[r²SCAN] non-crystalline InGaZnO₄, O atom (bonded to 3 In and 1 Ga; 3.07 Å from the defect) at interstitial H (charge -1; as H on metal; nearest metals In at 1.8 Å, In at 1.8 Å, Ga at 2.7 Å, Ga at 3.1 Å and In at 3.2 Å) (remark: not checked against measurements; a learned potential made the glass; usually not the lowest form at this charge; without the cell's charged background, about 0.2 eV higher per unit of positive charge; with the core hole its sign may differ): initial-state O 1s binding-energy shift (relative to its element's mean in the defect-free film) = 0.32 eV, initial-state O 1s binding-energy shift (relative to the same atom without the defect) = 0.07 eV
[r²SCAN] In-Ga-Zn oxide (amorphous, 1:3:2 metal atomic ratio), O atom (bonded to 2 Ga and 1 Zn; 3.28 Å from the defect) at an O vacancy (charge 0; the missing O was bonded to 1 In, 1 Ga and 1 Zn; nearest metals Zn at 1.7 Å, In at 2.0 Å, Ga at 2.6 Å, Zn at 3.2 Å and Ga at 3.6 Å) (remark: not checked against measurements; a learned potential made the glass; with the core hole its sign may differ): initial-state O 1s binding-energy shift (relative to its element's mean in the defect-free film) = 0.39 eV, initial-state O 1s binding-energy shift (relative to the same atom without the defect) = -0.02 eV
[r²SCAN] In-Ga-Zn oxide (amorphous, 5:1:6 metal atomic ratio), O atom (bonded to 1 Ga and 2 Zn; 3.49 Å from the defect) at interstitial H (charge +1; as a hydroxyl; nearest metals Zn at 2.6 Å, In at 2.7 Å, In at 2.7 Å, In at 2.9 Å and Zn at 2.9 Å) (remark: not checked against measurements; a learned potential made the glass; without the cell's charged background, about 0.2 eV higher per unit of positive charge; with the core hole its sign may differ): initial-state O 1s binding-energy shift (relative to its element's mean in the defect-free film) = -0.50 eV, initial-state O 1s binding-energy shift (relative to the same atom without the defect) = -0.05 eV
[r²SCAN] amorphous In-Ga-Zn oxide (In:Ga:Zn = 2:1:1), O atom (bonded to 4 In; 2.90 Å from the defect) at an O vacancy (charge 0; the missing O was bonded to 2 In and 1 Ga; nearest metals In at 1.6 Å, In at 1.8 Å, In at 2.7 Å, Ga at 2.8 Å and Ga at 3.4 Å) (remark: not checked against measurements; a learned potential made the glass; with the core hole its sign may differ): initial-state O 1s binding-energy shift (relative to its element's mean in the defect-free film) = 0.16 eV, initial-state O 1s binding-energy shift (relative to the same atom without the defect) = -0.13 eV
[r²SCAN] In-Ga-Zn oxide (amorphous, 2:2:1 metal atomic ratio), O atom (bonded to 2 In and 1 Zn; 3.58 Å from the defect) at interstitial H (charge -1; as a hydroxyl; nearest metals Ga at 2.3 Å, Ga at 2.8 Å, In at 2.9 Å, Zn at 2.9 Å and In at 3.3 Å) (remark: not checked against measurements; a learned potential made the glass; metals trap two of the electrons, and in HSE06 such forms are almost never as stable as charge +1; includes a lasting rearrangement of the glass; without the cell's charged background, about 0.2 eV higher per unit of positive charge; with the core hole its sign may differ): initial-state O 1s binding-energy shift (relative to its element's mean in the defect-free film) = -0.66 eV, initial-state O 1s binding-energy shift (relative to the same atom without the defect) = -0.55 eV
[r²SCAN] amorphous In-Ga-Zn oxide (In:Ga:Zn = 1:3:6), O atom (neighbours Zn at 1.91 Å (which has 4 O), Zn at 1.92 Å (4 O), Zn at 2.02 Å (4 O), Zn at 2.16 Å (4 O); 2.51 Å from the defect) at an O vacancy holding two H (charge 0; as two H on metals; the missing O was bonded to 1 Ga and 3 Zn; nearest metals Ga at 1.9 Å, Zn at 2.0 Å, Zn at 2.0 Å, Zn at 2.3 Å and Ga at 3.4 Å) (remark: not checked against measurements; a learned potential made the glass; with the core hole its sign may differ): initial-state O 1s binding-energy shift (relative to its element's mean in the defect-free film) = -0.40 eV, initial-state O 1s binding-energy shift (relative to the same atom without the defect) = -0.31 eV
[r²SCAN] In-Ga-Zn oxide (amorphous, 2:1:2 metal atomic ratio), O atom (bonded to 2 In and 1 Zn; 3.25 Å from the defect) at an O vacancy holding one H (charge +1; as H on metal; the missing O was bonded to 3 In and 1 Zn; nearest metals Zn at 1.8 Å, In at 2.2 Å, In at 2.4 Å, In at 2.6 Å and In at 3.2 Å) (remark: not checked against measurements; a learned potential made the glass; without the cell's charged background, about 0.2 eV higher per unit of positive charge; with the core hole its sign may differ): initial-state O 1s binding-energy shift (relative to its element's mean in the defect-free film) = -0.07 eV, initial-state O 1s binding-energy shift (relative to the same atom without the defect) = -0.08 eV
[r²SCAN] In-Ga-Zn oxide (amorphous, 4:2:3 metal atomic ratio), O atom (bonded to 3 In and 1 Zn; 3.63 Å from the defect) at an O vacancy holding one H (charge -1; as H on metal; the missing O was bonded to 1 In, 1 Ga and 2 Zn; nearest metals In at 1.4 Å, In at 2.1 Å, In at 2.1 Å, Zn at 3.0 Å and Ga at 3.4 Å) (remark: not checked against measurements; a learned potential made the glass; metals trap two of the electrons, and in HSE06 such forms are almost never as stable as charge +1; without the cell's charged background, about 0.2 eV higher per unit of positive charge; with the core hole its sign may differ): initial-state O 1s binding-energy shift (relative to its element's mean in the defect-free film) = -0.14 eV, initial-state O 1s binding-energy shift (relative to the same atom without the defect) = -0.15 eV
[r²SCAN] a-In-Ga-O (cation ratio In:Ga = 3:1), O atom (neighbours Ga at 1.85 Å (which has 5 O), Ga at 1.92 Å (5 O), In at 2.19 Å (6 O)), quenched structure 4, no defects (remark: not checked against measurements; a learned potential made the glass): initial-state O 1s binding-energy shift (relative to its element's mean in the defect-free film) = -0.65 eV